Computed values

Au8Cu2Pd5Zr5 (010) surface (P2/c) by DFT-r2SCAN (remark: on (010), next to Cu, Pd and Zr) => E_ads(dissociated H2, adjacent fragments, r2SCAN) -0.92 eV
Sn8Zn7Cu15PbAgS32 (P1) by r²SCANh => magnetic moment 0.0 Bohr magnetons per atom
GaPt4La (Cmmm) by DFT-r2SCAN => ρ_calc 14.89 g/cm^3, formation energy ΔEcp relative to the most competing phases -38 meV per atom, E_coh per atom 5.90 eV atom⁻¹, D(EF) 0.27 per eV per atom
Sn2In2CdSe2S6 (Imm2) by r²SCAN+rVV10 => ρ_calc 4.97 g/cm^3, formation energy ΔEcp relative to the most competing phases 21 meV per atom, E_coh per atom 3.52 eV atom⁻¹
Mg3P2 (P42/nmc) by DFT-HSE06 => computed minimum direct band gap 2.11 eV; vs measured: Mg3P2 (Ia-3): band gap = 1.6 eV (approximate value)
claudetite II (arsenic(III) oxide) by DFT-r2SCAN => ρ_calc 4.03 g/cm^3, formation energy ΔEcp relative to the most competing phases -118 meV per atom, E_coh per atom 4.12 eV atom⁻¹; vs measured: density = 4020 kg/m³, or 4.02 g/cm³ (monoclinic (claudetite II)), cohesive energy = 4.1007 eV per atom (claudetite, 0 K)
Al6O (P3m1) by r²SCAN+rVV10 => modulus of rigidity 56 GPa, tensile modulus 142 GPa
TaAu2AgTe4 (100) surface (P-42c) by r²SCAN+rVV10 => IP 4.4 eV
gadolinium oxyhydride (Pnma) by DFT-r2SCAN => modulus of rigidity 67 GPa, tensile modulus 168 GPa
Ni4MgAs2 (P4_2/mnm) by DFT-r2SCAN => ρ_calc 7.30 g/cm^3, formation energy ΔEcp relative to the most competing phases 11 meV per atom, E_coh per atom 4.05 eV atom⁻¹, D(EF) 0.50 per eV per atom
NiW2B2 (Immm), point defect H_i by DFT-r2SCAN => Eb of one added H atom -1.34 eV, partial atomic volume of a single added H atom 2.7 Å3, change in the cell's net magnetic moment due to a single hydrogen interstitial 0.00 Bohr magnetons
titanium diphosphide (102) surface (Pnma) by DFT-r2SCAN => specific surface energy 1.2 J/m^2